MgNbRuAl [F-43m]; N12 (remark: doubtful); hole conductivity effective mass (directional harmonic mean): 0.614 m0